{"formula": "MnSi4", "sg": "Im-3m", "xc": "PBEsol+DMFT", "largest persistent d-electron local moment in the paramagnet [μ_B]": 0.562, "largest instantaneous d-shell moment m_inst [μ_B]": 1.823, "effective mass enhancement": 1.459}
{"formula": "Au₃NbS₃Te", "sg": "R3m", "xc": "PBEsol+DMFT", "largest persistent d-electron local moment in the paramagnet [μ_B]": 0.036, "largest instantaneous d-shell moment m_inst [μ_B]": 1.682}
{"formula": "HfRhPtMg", "sg": "I4̄m2", "xc": "PBEsol+DMFT", "largest persistent d-electron local moment in the paramagnet [μ_B]": 0.031, "largest instantaneous d-shell moment m_inst [μ_B]": 1.135, "effective mass enhancement": 1.030}
{"formula": "Ti₄MoNi", "sg": "P4/mmm", "xc": "PBEsol+DMFT", "largest persistent d-electron local moment in the paramagnet [μ_B]": 0.226, "largest instantaneous d-shell moment m_inst [μ_B]": 1.757, "effective mass enhancement": 1.212}
{"formula": "ZrTiP₂O", "sg": "C2/m", "xc": "PBEsol+DMFT", "largest persistent d-electron local moment in the paramagnet [μ_B]": 0.014, "largest instantaneous d-shell moment m_inst [μ_B]": 1.475, "effective mass enhancement": 1.064}
{"formula": "ZrTi₂PtO", "sg": "I4/mcm", "xc": "PBEsol+DMFT", "largest persistent d-electron local moment in the paramagnet [μ_B]": 0.229, "largest instantaneous d-shell moment m_inst [μ_B]": 1.614, "effective mass enhancement": 1.221}
{"formula": "CoPt2Ni", "sg": "P2/m", "case": "+2.4% biaxial strain in the (001) plane", "xc": "PBEsol+DMFT", "largest persistent d-electron local moment in the paramagnet [μ_B]": 1.760, "largest instantaneous d-shell moment m_inst [μ_B]": 1.945, "effective mass enhancement": 4.551}
{"formula": "HgMnSSe", "sg": "Cm", "xc": "PBEsol+DMFT", "remark": "not the ground state", "largest persistent d-electron local moment in the paramagnet [μ_B]": 4.816, "largest instantaneous d-shell moment m_inst [μ_B]": 4.835}
{"formula": "NbPdAl", "sg": "I4mm", "xc": "PBEsol+DMFT", "largest persistent d-electron local moment in the paramagnet [μ_B]": 0.055, "largest instantaneous d-shell moment m_inst [μ_B]": 1.747, "effective mass enhancement": 1.083}
{"formula": "TaTi₃", "sg": "I4/mmm", "xc": "PBEsol+DMFT", "largest persistent d-electron local moment in the paramagnet [μ_B]": 0.224, "largest instantaneous d-shell moment m_inst [μ_B]": 1.654, "effective mass enhancement": 1.202}
{"formula": "RuGa2", "sg": "Fddd", "case": "at 3 GPa", "xc": "PBEsol+DMFT", "largest persistent d-electron local moment in the paramagnet [μ_B]": 0.000, "largest instantaneous d-shell moment m_inst [μ_B]": 1.456}
{"formula": "ScTi₂Si₂", "sg": "P4/mbm", "xc": "PBEsol+DMFT", "largest persistent d-electron local moment in the paramagnet [μ_B]": 0.193, "largest instantaneous d-shell moment m_inst [μ_B]": 1.656, "effective mass enhancement": 1.134}
{"formula": "CsNbI₆", "sg": "R3̄m", "xc": "PBEsol+DMFT", "largest persistent d-electron local moment in the paramagnet [μ_B]": 0.000, "largest instantaneous d-shell moment m_inst [μ_B]": 1.621}
{"formula": "Rb2CrF4", "sg": "I4/mmm", "xc": "PBEsol+DMFT", "largest persistent d-electron local moment in the paramagnet [μ_B]": 3.933, "largest instantaneous d-shell moment m_inst [μ_B]": 3.957}
{"formula": "BaPdAs₂", "sg": "Cmcm", "xc": "PBEsol+DMFT", "largest persistent d-electron local moment in the paramagnet [μ_B]": 0.018, "largest instantaneous d-shell moment m_inst [μ_B]": 0.753, "effective mass enhancement": 1.013}
{"formula": "Y2MnFe3Al4C2", "sg": "Fmmm", "xc": "PBEsol+DMFT", "largest persistent d-electron local moment in the paramagnet [μ_B]": 0.579, "largest instantaneous d-shell moment m_inst [μ_B]": 1.947, "effective mass enhancement": 1.422}
{"formula": "Mn₂Fe₂Ni", "sg": "I4mm", "case": "uniaxial strain ∥ [001]: +1%", "xc": "PBEsol+DMFT", "largest persistent d-electron local moment in the paramagnet [μ_B]": 3.582, "largest instantaneous d-shell moment m_inst [μ_B]": 3.727}
{"formula": "CoNi₂Pt₃Cu₆", "sg": "C2/m", "xc": "PBEsol+DMFT", "largest persistent d-electron local moment in the paramagnet [μ_B]": 1.649, "largest instantaneous d-shell moment m_inst [μ_B]": 1.879}
{"formula": "RhAlCu₄", "sg": "P4/mmm", "xc": "PBEsol+DMFT", "largest persistent d-electron local moment in the paramagnet [μ_B]": 0.110, "largest instantaneous d-shell moment m_inst [μ_B]": 1.160, "effective mass enhancement": 1.117}
{"formula": "SrRhGa", "sg": "P4/nmm", "case": "(001) in-plane biaxial strain of -1.5%", "xc": "PBEsol+DMFT", "largest persistent d-electron local moment in the paramagnet [μ_B]": 0.000, "largest instantaneous d-shell moment m_inst [μ_B]": 1.115, "effective mass enhancement": 1.030}
{"formula": "ScMo₅", "sg": "C2/m", "xc": "PBEsol+DMFT", "largest persistent d-electron local moment in the paramagnet [μ_B]": 0.077, "largest instantaneous d-shell moment m_inst [μ_B]": 1.768, "effective mass enhancement": 1.085}
{"formula": "VPd₂Zn", "sg": "Fmmm", "xc": "PBEsol+DMFT", "largest persistent d-electron local moment in the paramagnet [μ_B]": 2.372, "largest instantaneous d-shell moment m_inst [μ_B]": 2.857}
{"formula": "Ir₂NiAgAl₄", "sg": "Cmmm", "xc": "PBEsol+DMFT", "largest persistent d-electron local moment in the paramagnet [μ_B]": 0.014, "largest instantaneous d-shell moment m_inst [μ_B]": 0.918, "effective mass enhancement": 1.035}
{"formula": "BVO₄", "sg": "I4₁/amd", "xc": "PBEsol+DMFT", "largest persistent d-electron local moment in the paramagnet [μ_B]": 0.040, "largest instantaneous d-shell moment m_inst [μ_B]": 1.464}
{"formula": "ordered MnSe₀.₁₂₅Te₀.₈₇₅", "sg": "P3m1", "case": "fixed Zn₈SeTe₇ cell", "xc": "PBEsol+DMFT", "largest persistent d-electron local moment in the paramagnet [μ_B]": 4.779, "largest instantaneous d-shell moment m_inst [μ_B]": 4.802}
{"formula": "1T-MnO₂", "sg": "P3̄m1", "xc": "PBEsol+DMFT", "largest persistent d-electron local moment in the paramagnet [μ_B]": 2.942, "largest instantaneous d-shell moment m_inst [μ_B]": 3.145}
{"formula": "MgVGe", "sg": "P4/nmm", "case": "under 4 GPa pressure", "xc": "PBEsol+DMFT", "largest persistent d-electron local moment in the paramagnet [μ_B]": 0.273, "largest instantaneous d-shell moment m_inst [μ_B]": 1.907, "effective mass enhancement": 1.324}
{"formula": "Ta₃Co", "sg": "P4/mmm", "xc": "PBEsol+DMFT", "largest persistent d-electron local moment in the paramagnet [μ_B]": 0.349, "largest instantaneous d-shell moment m_inst [μ_B]": 1.513, "effective mass enhancement": 1.256}
{"formula": "PtPd₂In", "sg": "P4/mmm", "xc": "PBEsol+DMFT", "largest persistent d-electron local moment in the paramagnet [μ_B]": 0.037, "largest instantaneous d-shell moment m_inst [μ_B]": 0.714, "effective mass enhancement": 1.033}
{"formula": "LaPd2Al", "sg": "R-3m", "xc": "PBEsol+DMFT", "largest persistent d-electron local moment in the paramagnet [μ_B]": 0.006, "largest instantaneous d-shell moment m_inst [μ_B]": 0.707, "effective mass enhancement": 1.007}
{"formula": "hexagonal Fe₃Sn", "case": "uniaxial strain ∥ [11̄00]: +0.5%", "xc": "PBEsol+DMFT", "largest persistent d-electron local moment in the paramagnet [μ_B]": 1.913, "largest instantaneous d-shell moment m_inst [μ_B]": 2.394, "effective mass enhancement": 5.155}
{"formula": "AgCoPd₂As₂", "sg": "P4̄m2", "xc": "PBEsol+DMFT", "largest persistent d-electron local moment in the paramagnet [μ_B]": 0.575, "largest instantaneous d-shell moment m_inst [μ_B]": 1.536, "effective mass enhancement": 1.515}